Calculated properties

| formula | system | functional | remark | result |
|---|---|---|---|---|
| bare Cu(100) surface | ordered monolayer of the phosphonic acid C11H23O3P (R-PO(OH)2 → RPO3H* + ½ H2, R = undec-10-enyl) | BEEF-vdW on rev-vdW-DF2 geometries | this kind of calculation missed its lab check; at one density or more, a proton has passed between the heads, so the equation gives their average form | surface coverage that minimizes the energy per molecule (out of 3.94, 4.51 and 5.26) 4.51 molecules/nm² |
| bare Ag(111) surface | ordered monolayer of the phosphonic acid C7H9O3P (R-PO(OH)2 → RPO3H* + ½ H2, R = benzyl) | rev-vdW-DF2 | this kind of calculation missed its lab check | surface coverage that minimizes the energy per molecule (out of 3.47, 3.97 and 4.63) 4.63 molecules/nm² |
| bare monoclinic HfO2(-111) | ordered monolayer of the carboxylic acid C8H8O2 (R-COOH → RCOO* + H*, R = benzyl, H* on a surface anion) | r2SCAN+rVV10 on rev-vdW-DF2 geometries | this kind of calculation missed its lab check | surface coverage giving the lowest energy per molecule, out of 2.29 and 4.58 2.29 molecules/nm² |
| bare Pt(111) | ordered monolayer of the alkyne C8H6 (R-C≡CH → RCC* + ½ H2, R = phenyl) | BEEF-vdW on rev-vdW-DF2 geometries | this kind of calculation missed its lab check; at one density or more, includes a rearrangement of the surface | surface coverage that minimizes the energy per molecule (out of 3.75, 4.28 and 5) 3.75 molecules/nm² |